Calculated properties

amorphous SiO2 with one OH group per six Si atoms (Si36O75H6 model), reaction Si-O + H2S → Si-SH + H-O of one molecule with one Si-O bond, at one 1.63 Å bond picked for a low transition state, with the attacked Si bonded to 4 O, and the leaving O to 2 Si at an angle of 136° to the bond, at the transition state / r2SCAN+rVV10 (remark: the glass is a bond-switching model) / imaginary frequency ωi of the unstable mode in an otherwise rigid glass: 810 cm-1 / internuclear distance r between the attacked silicon and the leaving oxygen: 1.83 Å / Si–S distance (attacked atom to the molecule's S): 2.35 Å / distance between the attacking molecule's sulfur and the transferring hydrogen: 1.54 Å / distance between the leaving-group oxygen and the transferring hydrogen: 1.31 Å